Simulation summary

C dangling bond (backed by three Si, a C adatom over a second-layer C) with added H near the interface of nitrided SiO2 on the polar faces of 4H-SiC, 0.4 Å into the amorphous SiO2 from interface 1, the Si face, (0001), of 4H-SiC against nitrided SiO2
functional: hybrid DFT (HSE06)
remark: one site in one model; a lower structure may be missing; the defect moves or rebonds away from this site; a nearby site is lower; a lower state of another sort isn't counted; this method missed its lab check
(+2/+1) charge transition level above the VBM of 4H-SiC: 0.09 eV